Computed values

crystal, space group, system, method, remark, formation energy (E_F = E_g/2) [eV]
InAlP2, "P-4m2, tetragonal", "Mg_In defect, optimal growth conditions for forming the defect", r²SCAN with HSE06 band edges, -, 0.31
Mg3HgS4, "P-43m, cubic", "Li_Hg defect, optimal growth conditions for forming the defect", r²SCAN with HSE06 band edges, -, 0.51
Sr3Ga2P4, C2/c, "Ga on P's site, site 8f at 0.12 0.32 0.02, in the growth that favours it most", r²SCAN with HSE06 band edges, -, 1.64
ScSe2, "C2/m, monoclinic", "As_Se defect, 4i site at (0.46, 0, 0.79), under the growth conditions most favorable for the defect", r²SCAN with HSE06 band edges, -, 1.75
K2AgSb3O9, "Pn-3, cubic", "V_O defect, 12f position, fractional coordinates 0.61, 0.25, 0.25, synthesis conditions most favouring the defect", r²SCAN with HSE06 band edges, further charges may be stable, 2.51
V2O5, "C2/m, monoclinic", "F_O defect, Wyckoff 4i, x = 0.15, y = 0, z = 0.48, at equilibrium with the decomposition phases", r²SCAN+rVV10 with HSE06 band edges, further charges may be stable, -0.43
vacancy-ordered layered perovskite Cs3Bi2Br9, -, "Se_Br defect, 3e site at (0.5, 0, 0), most favorable growth conditions for the defect", r²SCAN+rVV10 with HSE06 band edges, -, 1.04
alpha-Mg2V2O7, -, "Al_Mg defect, 4e site at (0.15, 0.12, 0.46), most favorable growth conditions for the defect", r²SCAN with HSE06 band edges, further charges may be stable, -0.41
Cd4TeSe2S, "I-42m, tetragonal", "vanadium at the Cd position, optimal growth conditions for forming the defect", r²SCAN+rVV10 with HSE06 band edges, -, 1.08
Ca4Al2Si2O11, C2, "P on Si's site, in the growth that favours it most", r²SCAN with HSE06 band edges, -, 0.50
Y2ZnS4, Pnma, "Zr on Y's site, site 4a at 0 0 0, in the growth that favours it most", r²SCAN with HSE06 band edges, -, -0.08
RuGa2, "Fddd, orthorhombic", "H_i defect, optimal growth conditions for forming the defect", r²SCAN with HSE06 band edges, -, 1.85